Simulation summary

When gaseous ScCl2(NHtBu)⁺ (doublet, rearranged, cation of: (tert-butylamido)dichloroscandium) is calculated with ωB97X-D3(BJ), the q_Hirshfeld(Sc) is 0.69 e, the q_Hirshfeld per Cl atom is -0.17 e, the Hirshfeld spin population on the Sc atom is 0.03 and the Hirshfeld atomic spin population of each Cl is 0.01.